First-principles data

[r2SCAN+rVV10] amorphous HfO2 with 6.7 OH per nm², tetrakis(dimethylamido)molybdenum adsorbed, 1.19 nm² cell (remark: a structure isn't fully relaxed; one patch of a glass that a learned potential made): molar entropy of adsorption (harmonic) at 250 °C and 1 bar = -295 J/(mol K)